We ran optB88-vdW//rev-vdW-DF2 on cyclo[C(CHC)CHCHCHCH] adsorbed on Co(0001) (remark: the same calculation in rev-vdW-DF2 missed its lab check) and found that its formation energy with CH4(g) and H2(g) as reference states is 7.05 eV.
We ran scalar-relativistic r2SCAN on an isolated neutral P–Bi atom pair (lowest of the calculated electronic states) and found that its highest occupied molecular orbital energy at a separation of 2.2 Å is -6.42 eV.
We ran DFT (PBEsol) on Mg and Sn co-doped wurtzite GaN (4.17% and 4.17% of cation sites, respectively) (zero stress, one Ga44Mg2Sn2N48 special quasirandom structure (SQS)) (remark: not checked against measurements) and found that its k_t² is 1.8 %.
When the etch step (*N)2SiF2 + MeOH(g) → (*N)SiF2(OCH3) + *NH (MeOH breaking the Si-N back bond; once the site has reacted with 1 HF; the site also has a dative bond to *NH2) on NH2/NH-terminated β-Si3N4(0001) (6.0 NH2/nm², 6.0 NH/nm²) (simulation cell of 1.50 nm²) is calculated with RPBE//r2SCAN+rVV10 (remark: not checked against measurements; other bonds change too), the reaction energy ΔEr (product relative to isolated reactants) is -0.75 eV and the reaction energy ΔE at the best site identified (product minus isolated reactants) is -0.75 eV.
When gaseous WHCl2⁻ (quintet, anion of: dichlorohydridotungsten) is calculated with ωB97X-D3(BJ), the lowest Hirshfeld spin population (Nα − Nβ) on one Cl atom is 0.15 and the maximum Hirshfeld spin population on a single Cl atom is 0.17.
When the formation of SiH3* and HCl* from SiH4* and Cl* on the Si-terminated (011) facet of IrSi (unit cell with b < a < c) is calculated with rev-vdW-DF2 (remark: not checked against measurements), the ΔE_rxn (species adsorbed separately) is -0.16 eV.
When the second transition state in the aqueous cleavage of the Si-N bond of Si(OH)3-NH2 (a cluster model of silicon nitride) by water (helped by F⁻) (3 further explicit waters, etchant at 1 mol/L, associative path; at this point: Si-N breaks and H transfer) is calculated with B3LYP-D4/C-PCM, the d(Si–N) for the bond to the leaving group is 2.429 angstrom and the magnitude of the imaginary frequency ν‡ is 194 cm^-1.
When Ge substituting for Al at the (110) antiphase boundary in IrAl (space group Pm-3m, No. 221) (1/2[1-11] shift, after a sideways translation away from the ideal geometry) is calculated with r2SCAN meta-GGA, the net atomic charge of Ge from Bader analysis, site nearest the fault plane is 0.53 e, the nearest-neighbour distance of Ge at the site closest to the fault plane is 2.512 angstrom, the net atomic charge of Ge from Bader analysis, far from the fault is 0.72 e, the Ge nearest-neighbour distance far from the fault plane is 2.572 angstrom and the defect relaxation volume away from the fault, in the bulk-like region is 1.9 Å^3.
We ran r2SCAN meta-GGA on a Ga atom (bonded to 5 O; 3.74 Å from the defect) at an O vacancy holding one H (charge -1; as H on metal; the missing O was bonded to 2 In and 2 Zn; nearest metals Zn at 1.9 Å, In at 2.0 Å, In at 2.5 Å, Zn at 2.8 Å and In at 3.5 Å) in non-crystalline InGaZnO4 formed by cooling at 270 kelvin per picosecond (remark: not checked against measurements; a learned potential made the glass; metals trap two of the electrons, and in HSE06 such forms are almost never as stable as charge +1; includes a lasting rearrangement of the glass; without the cell's charged background, about 0.2 eV higher per unit of positive charge; with the core hole its sign may differ) and found that its Ga 1s XPS binding energy shift (initial-state approximation) referenced to the mean of all Ga sites in the defect-free film is 0.01 eV and its initial-state contribution to the Ga 1s binding energy shift, referenced to the same atom with no defect present is 0.15 eV.
We ran r2SCAN meta-GGA on near-interfacial V_O defect containing 2 added H atoms, a-Al2O3 on a-InGaZnO4 (1.4 Å into the a-Al2O3 from interface 2) (remark: one site in one model; one charge is only metastable; the passivant doesn't stay bonded at the defect; includes a wider rearrangement of the stack; an unsure charge correction; the same calculation in HSE06 missed its lab check) and found that its thermodynamic charge-state transition energy (+4/+2) measured from the valence band top of amorphous InGaZnO4 is 1.55 eV.
When the reaction TiCp2* → Ti(Cp)* + (Cp)* on Al-terminated Al3Ti(110) is calculated with RPBE//rev-vdW-DF2 (remark: this method puts whole depositions too far uphill; a bond is so stretched that an adsorbate may be little more than its pieces), the ΔE_rxn (species adsorbed separately) is -0.77 eV.
We ran r2SCAN meta-GGA on a Zn atom (neighbours O at 1.98, 2.00, 2.05 and 2.16 Å; H at 1.76 Å; nearest metal Ga at 3.05 Å; 1.76 Å from the defect) at interstitial H (charge 0; as H on metal; nearest metals Zn at 1.8 Å, Ga at 2.6 Å, Ga at 2.7 Å, Ga at 2.8 Å and Ga at 2.9 Å) in amorphous Ga-Zn-O with Ga:Zn = 1:1 (remark: a learned potential made the glass; the isotropic part lacks core polarization; this form is never the stable one in HSE06) and found that its isotropic value of the ⁶⁷Zn hyperfine A tensor is -8.4 MHz, its principal value of A(⁶⁷Zn) with the smallest magnitude is -10.6 MHz, its ⁶⁷Zn hyperfine principal value (intermediate in magnitude) is 10.6 MHz and its principal ⁶⁷Zn HFCC (largest in magnitude) is -25.2 MHz.